First-principles data

r2SCAN+rVV10 run on MgAl₂Te₂Se₂ [C2, No. 5] finished: C46 = -0.4 GPa
DFT-r2SCAN run on Ca₂Rh₃Ir [P6₃/mmc, No. 194] finished: density of states at the Fermi level with spin-orbit coupling = 0.67 per eV per atom, atomization energy per atom with SOC = 4.86 eV atom⁻¹
DFT-r2SCAN run on Ba3ZnRu2O9 [P-3m1] finished: magnetization M = 0.00 μB per atom
DFT-r2SCAN run on La₂InSn [Imma, No. 74], Mössbauer signal from 119Sn nuclei finished: isomer shift at Sn nuclei (CaSnO₃ or SnO₂ standard) = 1.95 mm/s, Sn quadrupole splitting = 1.25 mm/s, zz component of the Sn electric-field-gradient tensor in its principal axis system = -14.4 ×10²¹ V/m², EFG asymmetry (Sn) = 0.50
r2SCAN shifted to the HSE06 gap run on NaErS2 [R-3m] (remark: 4f levels left out) finished: direct-transition absorption onset at α = 1 × 10⁴ cm⁻¹ = 4.21 eV, calculated excess of the optical onset over the energy gap = 0.96 eV, direct-transition absorption onset at α = 10 × 10⁴ cm⁻¹ = 4.25 eV, direct-transition absorption coefficient α(589 nm) = 0.00 per μm, η_max of an ideal 0.5 μm thick solar cell (direct transitions only) = 0.0 %
r2SCAN+rVV10 run on Fr2RbAt3 [P-3m1] finished: effective mass of holes in the a–b plane = 2.7 m₀, effective hole mass along the crystallographic c axis = 3.1 m₀
r2SCAN+U run on TlAgPuBr₅ [C2/c, No. 15] finished: shortest Ag–Br bond length = 2.70 Å, shortest Pu–Br bond length = 2.86 Å, shortest Tl–Br bond length = 3.28 Å
DFT-r2SCAN run on HfTi₃Ga₂ [Pmc2₁, No. 26] finished: maximum sphere-projected spin moment = 1.04 μB, energy change from the most favourable altermagnetic order to the most favourable competing order = -34 meV per magnetic atom
r2SCAN+rVV10 run on Y₄RhTe₂Se [P2/m, No. 10] (remark: metallic, and in good metals electrons carry most of the heat) finished: ratio of bulk to shear moduli (K/G) = 1.93, P-wave velocity V_P = 4.30 km/s, S-wave velocity V_S = 2.38 km/s, mean sound velocity v_m = 2.65 km/s, Debye temperature θ_D = 265 K, minimum lattice contribution to the thermal conductivity = 0.57 W/(m K)
DFT-r2SCAN run on TiCoP [Pnma, No. 62] finished: imaginary part of the interband dielectric function at 3 eV = 16, imaginary part of the interband dielectric function at 5 eV = 8.8
r2SCAN+U shifted to the HSE06 gap run on Fe₇(AsO₄)₆ [P1̄, No. 2] finished: calculated excess of the optical onset over the energy gap = 0.99 eV, direct-transition absorption onset at α = 10 × 10⁴ cm⁻¹ = 3.59 eV, direct-transition absorption coefficient α(589 nm) = 0.00 per μm, η_max of an ideal 0.5 μm thick solar cell (direct transitions only) = 10.9 %
r2SCAN+rVV10 run on gamma-Hf(H₂PO₄)(PO₄)·2H₂O finished: convex hull distance ΔE_hull = 12 meV/atom, cohesive energy per atom = 5.00 eV atom⁻¹, crystallographic density D_x = 3.20 g/cc, formation enthalpy with spin-orbit coupling = -2.033 eV atom⁻¹
DFT-r2SCAN run on Co₆Sn₄B [P6₃/mmc, No. 194] finished: formation energy per atom = 0.02 eV atom⁻¹
DFT-r2SCAN run on SrRu₂B₂ [I4/mmm, No. 139] finished: ρλ figure of merit along the worst transport axis = 98.8 ×10⁻¹⁶ Ω m²
DFT-HSE06 run on AgCuBrCl2 [P-1] finished: maximum magnitude of the atomic-sphere moment μ(Cu) = 0.62 μB, maximum magnitude of the atomic-sphere moment μ(Cl) = 0.15 μB
r2SCAN+rVV10 run on MgS [Pm3̄n, No. 223] finished: shortest Mg–S bond length = 2.45 Å